Calculated properties

Pd4Ni3Ga [I4/mmm] | DFT-PBEsol | net magnetic moment: 0.31 μB/atom